Simulation summary

Formula	Symmetry	Theory	Reflectance (450 nm) [%]	Reflectance (550 nm) [%]	Reflectance (633 nm) [%]	Reflectance (650 nm) [%]
LaRhCu	Imma	r²SCAN	55	53	53	54
MgPd6In	I4mm	r²SCAN	59	62	62	63
Sr8Rh3Ag2	Cmmm	r²SCAN	58	56	59	59
MgHf2Pd3	P-3m1	r²SCAN	32	35	52	55
Sr2RhAg	P4/mmm	r²SCAN	58	62	60	59
HfNiCu	I4mm	r²SCAN	45	48	44	43
HfTiNbPt	P4mm	r²SCAN	51	61	64	64
zinc-blende GaBi	-	r2SCAN+rVV10	39	39	43	44
Ni7GaBi2As2	I4/mmm	r²SCAN	59	64	65	65
Sc5Pd6Ga	Immm	r²SCAN	29	38	53	56
YFeRuB2	I-4m2	r²SCAN	46	47	45	45
Sr2LaAl9	R-3m	r²SCAN	62	63	67	66